At the DFT-PBEsol level, InTaS₂ (P6̄m2, No. 187) shows a net magnetization of 0.00 μB/atom.
According to DFT-r2SCAN, Mg₂PbSnP₄ (I4̄, No. 82) has a net magnetization of 0.00 μB/atom.
At the r2SCAN0 level, Y₈NiAl₇O₂₄ (P1̄, No. 2) (remark: the magnetic order is undecided) shows a net magnetization of 0.03 μB/atom.
According to DFT-r2SCAN, Ag₁₆Cd₇ZrSi₈O₃₂ (P1, No. 1) has a net magnetization of 0.00 μB/atom.
At the DFT-r2SCAN level, SmPt₄Al₆ (P6̄m2, No. 187) (remark: 4f moments left out) shows a net magnetization of 0.00 μB/atom.
At the r2SCAN+U level, Pb4Ti3TeO13 (R3m) shows a net magnetization of 0.00 μB/atom.
At the DFT-r2SCAN level, Cu₂CdSiSe₃S (Cm, No. 8) shows a net magnetization of 0.00 μB/atom.
At the r2SCAN+rVV10 level, Mg₈Zr (I4/mmm, No. 139) shows a net magnetization of 0.00 μB/atom.
At the DFT-r2SCAN level, Zr₅CuBi₃ (P6₃/mcm, No. 193) shows a net magnetization of 0.00 μB/atom.
At the DFT-r2SCAN level, BiInSeS2 (Pnma) shows a net magnetization of 0.00 μB/atom.
According to DFT-r2SCAN, Hf₄BeN₂ (Cmcm, No. 63) has a net magnetization of 0.00 μB/atom.
According to DFT-r2SCAN, full-Heusler Pd₂MnSn has a net magnetization of 1.09 μB/atom. Experiment gives it a saturation moment per atom of 1.05 μB.
According to r2SCAN+rVV10, LaTe₃ (Cmcm, No. 63) has a net magnetization of 0.00 μB/atom.
At the DFT-r2SCAN level, La₃RhIr (C2/m, No. 12) shows a net magnetization of 0.00 μB/atom.
At the DFT-r2SCAN level, Hf₄NiN₂ (Cmcm, No. 63) shows a net magnetization of 0.00 μB/atom.
According to r2SCAN+rVV10, La₃NI₃ (P2₁/m, No. 11) has a net magnetization of 0.00 μB/atom.